- PtHg2(111) surface (#123), terminated by PtHg2 over PtHg2: r²SCAN work function φ 4.50 eV
- antiperovskite La3InO (Pm-3m), (100) surface, ending in LaIn over La2O: r2SCAN+rVV10 work function φ 2.74 eV
- Pd3Te2 (Cmcm), (100) surface, ending in Pd3Te2 over Pd3Te2: r²SCAN work function φ 4.71 eV
- Mn3GeC(100) surface (#221), terminated by Mn2C over MnGe: r²SCAN work function φ 4.36 eV
- GdNi3(10-11) surface (#166), terminated by Ni over Gd: r²SCAN work function φ 3.35 eV
- Cu7Ag(201) surface (#65), terminated by Cu7Ag over Cu7Ag: r²SCAN work function φ 4.77 eV
- NdAuSn(10-10) surface (#186), terminated by a half layer of Nd over AuSn: r²SCAN work function φ 2.32 eV
- BaPt5(10-11) surface (#191), terminated by a half layer of Pt over Pt and Pt: r²SCAN work function φ 4.83 eV
- Sc2NiGeSi(010) surface (#12), terminated by Sc2NiGeSi over Sc2NiGeSi: r²SCAN work function φ 4.08 eV
- Zr6ON(10-10) surface (#148), terminated by Zr6ON over Zr6ON: r²SCAN work function φ 3.11 eV
- Ba7SnBi2O2(001) surface (#139), terminated by Ba over Bi: r2SCAN+rVV10 work function φ 2.49 eV
- ZrIn3(101) surface (#139), terminated by In over Zr: r²SCAN work function φ 4.10 eV
- InTe2Se (P21/m), (10-1) surface, ending in TeSe over Te: r2SCAN+rVV10 work function φ 5.44 eV
- Si7C(210) surface (#215), terminated by a half layer of Si over 2 Si: r²SCAN work function φ 4.85 eV
- Sn4Se3S2(101) surface (#12), terminated by Sn4Se3S2 over Sn4Se3S2: r2SCAN+rVV10 work function φ 4.76 eV
- ZnSbN(001) surface (#8), terminated by N over N and Sb: r2SCAN+rVV10 work function φ 4.64 eV
- MgNiGe (Pnma), (101) surface, ending in Mg2Ge over Ni: r²SCAN work function φ 3.66 eV
- LaMg5Ir2(010) surface (#71), terminated by 2 Mg over LaMgIr2: r²SCAN work function φ 3.34 eV
- Zr2TaC2(010) surface (#15), terminated by a half layer of Zr over a half layer of Zr and ZrC2: r²SCAN work function φ 2.64 eV
- Mn5Si3-type Zr5Si3(0001) surface, terminated by a half layer of Zr over Zr3Si3: r²SCAN work function φ 3.24 eV
- LaPd2SbP (P4/nmm), (001) surface, ending in half a plane of Pd over Sb: r²SCAN work function φ 4.59 eV
- SrMgZnGe2(101) surface (#119), terminated by a half layer of Sr over Mg: r²SCAN work function φ 2.22 eV
- ZrNiBi (F-43m), (100) surface, ending in Ni over ZrBi: r²SCAN work function φ 4.04 eV
- GaSi64(100) surface (#215), terminated by 8 Si over 8 Si, 8 Si, 8 Si, 8 Si, 8 Si and GaSi8: r²SCAN work function φ 4.89 eV
- alpha-Ti (P63/mmc), (10-11) surface, ending in Ti over Ti: r²SCAN work function φ 3.98 eV; vs experiment: Ti (P63/mmc): work function 4.33 eV (clean surface in vacuum)
- Sr2AgCuO4(111) surface (#123), terminated by O over Sr2AgCuO2: r²SCAN work function φ 4.70 eV
- CeSn3 (Pm-3m), (100) surface, ending in half a plane of CeSn over 2 Sn: r²SCAN work function φ 2.91 eV
- TbMn4Al8 (I4/mmm), (101) surface, ending in half a plane of Al over Al and Mn2Al2: r²SCAN work function φ 4.30 eV
- fcc Ni(110) surface, terminated by Ni over Ni: r²SCAN work function φ 4.33 eV; vs experiment: work function 5.04 eV (fcc, single crystal, (110) face, photoemission)
- V3As2(210) surface (#83), terminated by V over 2 V and VAs2: r²SCAN work function φ 3.78 eV
- ScHfGe2(100) surface (#38), terminated by ScGe over HfGe: r²SCAN work function φ 3.38 eV
- ZrTa2C(110) surface (#65), terminated by a half layer of Zr over Ta: r²SCAN work function φ 3.63 eV